First-principles data

PET-OMat-S+D3(BJ) (machine-learned potential) run on ordered In₀.₅Ga₀.₅As (P3m1, #156), biaxially strained by +1.5% in the (112̄0) plane, cell otherwise fixed finished: lowest zone-center optical phonon frequency (negative if imaginary) = 43.15 cm^-1
GGA-PBE run on In₅N₄As (Imm2, #44) finished: lowest zone-center optical phonon frequency (negative if imaginary) = 56.09 cm^-1
MACE-MPA-0+D3(BJ) (machine-learned potential) run on HfSnS₂Se₂ (P3m1, #156), external pressure of 2 GPa finished: lowest zone-center optical phonon frequency (negative if imaginary) = 26.85 cm^-1
GGA-PBE run on magnesium zinc oxide Mg₂ZnO₃ (P3̄m1, #164) finished: lowest zone-center optical phonon frequency (negative if imaginary) = 130.5 cm^-1, ⟨ε∞⟩ = 3.741, long-wavelength index of refraction (isotropic average) = 1.934, ne − no = -0.019
GGA-PBEsol run on cubic Na₃Bi finished: lowest zone-center optical phonon frequency (negative if imaginary) = 74.73 cm^-1
SevenNet-l3i5 (machine-learned potential) run on FeCoNi intermetallic (I4mm, #107) finished: lowest zone-center optical phonon frequency (negative if imaginary) = 223.7 cm^-1
optB86b-vdW run on TaAl (P-6m2) finished: lowest zone-center optical phonon frequency (negative if imaginary) = 169.7 cm^-1
PBE+D3(BJ) run on SiS2-type BeBr₂, [001] axis strained uniaxially by +1.5% finished: lowest zone-center optical phonon frequency (negative if imaginary) = 50.70 cm^-1, ⟨ε∞⟩ = 3.106, long-wavelength index of refraction (isotropic average) = 1.762
PET-OMat-S (machine-learned potential) run on SnSi5 (P31m) finished: lowest zone-center optical phonon frequency (negative if imaginary) = 79.44 cm^-1
MACE-MPA-0 (machine-learned potential) run on CoRu₃Ge₂Si₂ (Pm, #6) finished: lowest zone-center optical phonon frequency (negative if imaginary) = 106.3 cm^-1
GGA-PBEsol run on Mg2GeO4 (Fd-3m), +1% biaxial strain in the (110) plane finished: lowest zone-center optical phonon frequency (negative if imaginary) = 197.5 cm^-1, ⟨ε∞⟩ = 3.401, long-wavelength index of refraction (isotropic average) = 1.844 [experiment: unstrained Mg2GeO4 (spinel, Fd-3m): refractive index = 1.768 (at 589 nm)]
GGA-PBEsol run on aluminum nitride AlN (P6₃/mmc, #194), optimized from the NiAs prototype finished: lowest zone-center optical phonon frequency (negative if imaginary) = 200.1 cm^-1, ⟨ε∞⟩ = 5.288, long-wavelength index of refraction (isotropic average) = 2.300 [experiment: AlN (P63mc): electronic permittivity = 4.6; AlN (wurtzite, P63mc): refractive index = 2.2 (300 K)]
GGA-PBE run on 4H-Ge, ε_biax = +2.4% in the (0001) plane finished: lowest zone-center optical phonon frequency (negative if imaginary) = 45.08 cm^-1
vdW-DF run on Pt2Si (I4/mmm), +1.2% biaxial strain in the (110) plane (remark: doubtful: the differences between the cells may be largely numerical noise or rounding) finished: lowest zone-center optical phonon frequency (negative if imaginary) = 102.9 cm^-1
LAK run on niobium phosphide NbP (I4₁md, #109) finished: lowest zone-center optical phonon frequency (negative if imaginary) = 185.4 cm^-1
SevenNet-l3i5 (machine-learned potential) run on ordered Li₀.₈Na₀.₂F (I4/mmm, #139) finished: lowest zone-center optical phonon frequency (negative if imaginary) = 100.8 cm^-1
EAM (force field) run on CoNiCu intermetallic (P3m1, #156) finished: lowest zone-center optical phonon frequency (negative if imaginary) = 108.1 cm^-1
GGA-PBE run on chalcopyrite CuInSe2 (I-42d) finished: lowest zone-center optical phonon frequency (negative if imaginary) = 56.80 cm^-1
MACE-MPA-0 (machine-learned potential) run on Ag5CuIn2 (Pmm2) finished: lowest zone-center optical phonon frequency (negative if imaginary) = 55.24 cm^-1
GGA-PBEsol run on niobium oxide Nb₂O₅ (C2/m, #12) finished: lowest zone-center optical phonon frequency (negative if imaginary) = 85.33 cm^-1
PET-OMat-S (machine-learned potential) run on strontium hydride SrH₂ (Fm3̄m, #225) finished: lowest zone-center optical phonon frequency (negative if imaginary) = 608.7 cm^-1
LDA run on ordered Mg₀.₅Zn₀.₅O (R3̄m, #166) finished: lowest zone-center optical phonon frequency (negative if imaginary) = 173.0 cm^-1, ⟨ε∞⟩ = 3.916
PBE+D3(BJ) run on ordered Sb₂Se₀.₅Te₂.₅ (R3̄m, #166) finished: lowest zone-center optical phonon frequency (negative if imaginary) = 23.20 cm^-1
GGA-PBEsol run on Pt₃NiGeSi₃ (Pm, #6) finished: lowest zone-center optical phonon frequency (negative if imaginary) = 53.99 cm^-1